V_S–Cl pair near the amorphous Al₂O₃/1L MoS₂ heterointerface, defect depth 1.5 Å from interface 1, host monolayer MoS₂
functional: HSE06+D3(BJ)
remark: one site in one model; this method missed its lab check
defect level (+1/0) above the valence band edge of monolayer MoS₂: 1.53 eV
defect level (0/-1) above the valence band edge of monolayer MoS₂: 2.07 eV

interstitial O near the interface of amorphous HfO2 on monolayer MoS2, 0.4 Å into the monolayer MoS2 from interface 1, bonded to 3 Hf at charge +1, bonded to 3 Hf at charge -2
functional: TASK
remark: one site in one model; a metastable level in HSE06; the glass itself may hold the carrier; its depth differs with its charge; the same calculation in HSE06 missed its lab check
defect level (-1/-2) above the valence band edge of monolayer MoS₂: 0.38 eV

an O vacancy near the interface of amorphous SiO2 on monolayer MoS2, 1.8 Å into the amorphous SiO2 from interface 1
functional: HISS
remark: one site in one model; includes a wider rearrangement of the stack; the same calculation in HSE06 missed its lab check
defect level (+2/0) above the valence band edge of monolayer MoS₂: 0.37 eV